First-principles data

With GGA-PBEsol, we obtain for Al on the Co site at the coincidence interface between CoAl(110) and Si-terminated 3C-SiC(111) (one antisite atom per 0.90 nm², matched at 8:11 surface cells, rotated by 12.4°, SiC strained by 3.1% and -3.3%) (remark: not checked against measurements; an idealized interface, with no sites tried inside the SiC; the host has moments that may be an artifact; the interface was relaxed in a higher electronic state) a segregation energy from a substitutional site in bulk CoAl (negative if bound) (most stable site) of -1.16 eV.